The etch step (*O)3Si(NH2) + H2O(g) → (*O)2Si(NH2)(OH) + *OH (H2O breaking the Si-O back bond) on α-cristobalite SiO2 cut along the (101) plane and hydroxylated to 4.9 Q³ Si–OH groups per nm² (computational cell spanning 1.63 nm² in the surface plane) was studied in HSE06-D3(BJ)//r2SCAN+rVV10 with a ωB97M-V cluster correction (remark: r2SCAN+rVV10 missed its lab check on barriers), where its activation energy E_a with respect to the adsorbed reactant state equals 1.61 eV, its transition-state energy relative to the separated reactants equals 1.08 eV and its backward barrier equals 0.53 eV.
Within RPBE//r2SCAN+rVV10, the etch step (*Si)SiCl3 + *Ge-Cl → *Si-*Ge + SiCl4(g) (SiCl4 leaving, with a neighbour's Cl; once the site has reacted with 2 Cl2) on Si0.5Ge0.5(100)-(2×1), with one Cl on each dimer atom (1.22 nm² cell) (remark: r2SCAN+rVV10 missed its lab check on barriers; includes the strain of a crowded layer; one random arrangement of the alloy) is found to have an E_a of 0.12 eV.